HISS gives F on C's site in 3C-SiC (F-43m) (net spin 0 μB at charge +3 and 1 μB at charge +2) (remark: such values missed their lab check) a full width at half maximum of the emission band at 0 K for electron capture at charge +3 of 0.28 eV and a full width at half maximum of the emission band at 0 K for hole capture at charge +2 of 0.32 eV.
r2SCAN meta-GGA gives Pt on Mg's site in MgO (Fm-3m) (charge -2, atom: Pt with 4 O at 2.03 to 2.56 Å and 5 Mg at 2.34 to 2.60 Å, part of the defect) a ground-state q_Bader(Pt) of -0.41 e.
r2SCAN meta-GGA predicts that an O atom (bonded to 1 Ga and 2 Zn; 2.88 Å from the defect) at an O vacancy (charge 0; the missing O was bonded to 1 Ga and 3 Zn; nearest metals Zn at 1.4 Å, Ga at 1.7 Å, Zn at 2.5 Å, Zn at 2.7 Å and Zn at 2.8 Å) in Ga-Zn-O in the amorphous phase (Ga:Zn at. ratio 1:2) (remark: such values missed their lab check; a learned potential made the glass) has a ¹⁷O NMR quadrupolar coupling parameter C_Q of 5.48 MHz and an electric field gradient asymmetry parameter of 0.65.
harmonic transition-state theory on r2SCAN+rVV10//rev-vdW-DF2 gives SiH2I2* → SiHI2* + H* over RuSi(110) in the CsCl structure type, Ru/Si-terminated, carrying 6.2 CO/nm² (surface cell area 0.97 nm²) (remark: the same calculation in rev-vdW-DF2 missed its lab check on clean surfaces' barriers) a lg(k_rev/s⁻¹) at 300 °C, site-normalised, unit coverages of 3.1 and a log10(sr) at 300 °C, with sr the reactive sticking coefficient without blocking by the layer of 0.0.
r2SCAN+rVV10 gives a single Ge adatom on diamond(111), with one H on each top C atom (remark: this method missed its lab check on barriers) an activation energy for adatom hopping along the easiest direction of 0.069 eV.
r2SCAN on r2SCAN+rVV10 geometries gives a C atom (bonded to 2 H, O and C; C-O 1.41 Å, C-C 1.52 Å; one of 3 alike) of intact adsorbed Ti(OEt)4 on hydroxylated α-Al2O3(0001), with 15.3 bridging OH per nm² (coverage 0.73 per nm²) a Bader atomic charge q(C) in the electronic ground state of 0.54 e, a q_Bader(C) with the core hole (hole charge included) of -0.54 e and an adsorbate's uptake of Bader electrons in response to core ionisation (overstates the charge transfer) of 0.09.
r2SCAN on HSE06 geometries gives Ga-site Mn adjacent to N-site As in wurtzite GaN (charge +2, spin 1, about C3v symmetry, nucleus: Ga with 4 N at 1.91 to 2.01 Å, 2.91 Å from the atom with the most spin, mean of 3 alike) (remark: the isotropic part lacks core polarization; in a test radical the isotropic part was over 25% off the all-electron value) a ⁶⁹Ga isotropic hyperfine coupling of 32.1 MHz and an axial hyperfine coupling constant b of ⁶⁹Ga (with A∥ = a + 2b) of 2.60 MHz.
harmonic transition-state theory on optB88-vdW//rev-vdW-DF2 gives the surface reaction WOF4* → WF4* + O* on silicon-terminated tetragonal WSi2(112) precovered with 3.2 N(CH3)2/nm² (surface cell area 1.24 nm²) (remark: the same calculation in rev-vdW-DF2 missed its lab check on clean surfaces' barriers; the barrier may be too high, as the path starts above the reactants' lowest state; the surface itself rearranges; a lower path, on which other bonds change too, may exist; any barrier to entering the layer is left out; only an estimate, as no saddle converged; may be too fast, as any rise to the separated fragments isn't counted; further bonds break past the saddle) a log10(sr) at 300 °C, with sr the reactive sticking coefficient without blocking by the layer of -4.7.
r2SCAN+rVV10 on rescaled r2SCAN geometries predicts that Cl interstitial migration in V (Im-3m) (remark: not checked against measurements; run without spin, though r2SCAN would give the crystal moments) has a migration energy for three-dimensional diffusion excluding zero-point energy of 0.71 eV and a 3D diffusion barrier with r2SCAN zero-point correction of 0.69 eV.
optB88-vdW//rev-vdW-DF2 gives the surface reaction Co(CH2CHCH2)(CO)3* + H* → Co(CO)3* + CH3CHCH2* on an Co/Si-terminated CoSi(100) slab precovered with 15.4 H adatoms per nm² (surface cell area 1.56 nm²) (remark: the same calculation in rev-vdW-DF2 missed its lab check on clean surfaces' barriers; an adsorbed state may be short-lived; the barrier may be too low, as DFT didn't follow the whole path; only an estimate, as no saddle converged; further bonds break past the saddle) an E_act vs. separately adsorbed reactants of 0.82 eV.
r2SCAN meta-GGA predicts that an O atom (bonded to 1 In and 3 Zn; 3.57 Å from the defect) at interstitial H (charge +1; as a hydroxyl; nearest metals Zn at 2.4 Å, Zn at 2.4 Å, Zn at 2.5 Å, Zn at 2.5 Å and In at 3.0 Å) in In-Zn-O in the amorphous phase (In:Zn at. ratio 1:3) (remark: such values missed their lab check; a learned potential made the glass; includes a lasting rearrangement of the glass) has a ¹⁷O NMR quadrupolar coupling parameter C_Q of -3.51 MHz and an electric field gradient asymmetry parameter of 0.65.
ωB97M-V/C-PCM//B3LYP-D4 predicts that the aqueous cleavage of the Si-O bond of Si(OH)3-OGa(OH)2(H2O) (a cluster model of a silicate of Ga) by water (helped by H3PO4) (3 further explicit waters, etchant at 1 mol/L, associative path) (remark: this method missed its lab check; includes the metal's uptake of water; the metal may hold too few waters; forms with a further bridge, which can be much lower, were left out) has a Gibbs activation energy ΔG‡ of TS1 measured from the separate reactants (2 H transfers with formation of the Si-O bond, 25 °C) of 47.9 kJ mol⁻¹, a G(adduct intermediate) − G(separated reactants) at 25 °C of 12.0 kJ mol⁻¹ and a ΔG_TS2 relative to the free reactants (Si-O breaking, T = 25 °C) of 30.7 kJ mol⁻¹.
HSE06 on r2SCAN geometries predicts that an O atom (bonded to 2 In and 2 Ga; 3.77 Å from the defect) at interstitial H (charge +1; as a hydroxyl; nearest metals Zn at 2.4 Å, Ga at 2.6 Å, In at 2.7 Å, Ga at 2.9 Å and Ga at 3.3 Å) in amorphous In-Ga-Zn oxide (In:Ga:Zn = 1:4:1) (remark: such values missed their lab check; a learned potential made the glass) has a ¹⁷O NMR quadrupolar coupling parameter C_Q of -1.65 MHz.
r2SCAN+rVV10 gives one Ne atom in amorphous Y2Si2O7 (at one cell's lowest site, centred 2.56 Å from the nearest atom of the undisturbed glass, closest contact Ne to O 2.64 Å, at rest) (remark: a learned potential made the glass) a highest harmonic frequency of the guest (host atoms fixed) of 190 cm^-1, a guest harm. vib. freq. (2nd highest, glass fixed) of 100 cm^-1 and a 3rd largest harmonic wavenumber of the guest species with the host immobilized of 80 cm^-1.
ωB97M-V//ωB97X-D3(BJ) gives the gas-phase dissociation MgCp(vinyl)⁺ → Mg(vinyl)⁺ + Cp (remark: not checked against measurements) a ΔE of dissociation at 0 K of 2.07 eV.
PBEsol (partly with r2SCAN force constants) + T-matrix and Boltzmann transport gives In on Zn's site in zinc-blende ZnSe (F-43m) (charge +1, no free-carrier scattering, 1e20 defects/cm³, 300 K, relaxation-time approximation) (remark: the same calculation in r2SCAN missed its lab check on dopants that give free carriers; the defect's scattering is probably a little low) a frequency below which phonons carry 50% of the heat of 1.2 THz and a phonon MFP Λ at κ_cum/κL = 50% of 180 nm.